Computed values

Task: estimate the r²SCAN+rVV10//rev-vdW-DF2 result for Ru(acac) adsorbed on Al-terminated RuAl(100) precovered with 7.4 Al per nm² (1.61 nm² cell, acac: acetylacetonate) (remark: the same calculation in rev-vdW-DF2 missed its lab check on clean surfaces; the surface itself rearranges; the clean surface's cell may differ in width).
Answer: coverage-induced change in adsorption energy from the clean surface (positive if weaker) -1.34 eV